| Crystal | Space group | System | Theory | Result |
|---|---|---|---|---|
| Ca3Ga2O6 | I4/mmm | at 6 GPa | DD-r2SCANH | calculated energy gap 4.8 eV |
| InAuSe₂ | P1, No. 1 | - | DFT (PBEsol) | formation enthalpy -0.3 eV atom⁻¹ |
| Ga₂Ni₂La | I4/mmm, No. 139 | - | WC | mean density of states in a window of roughly ±0.2 eV centred on EF 0.874 states/eV per atom |
| ZrTi₄N₄ | I4/m, No. 87 | with the lattice vectors of Hf₄ZrN₄ | HSE06 hybrid DFT | calculated energy gap 0.0 eV |